1. Cl substituting for O in a Ti3AlC(001)/monoclinic HfO2(001)/Ti3AlC(001) stack, 2.2 Å from the electrode's outer plane at interface 1, at a site bonded to 2 Hf + 1 Ti, 7.5×10¹³ per cm²: DFT (r2SCAN) (remark: one site in one model; the defect moves or rebonds away from this site; not checked against measurements) formation energy at the electrode's Fermi level (against Cl2 molecules and O2 molecules) 4.22 eV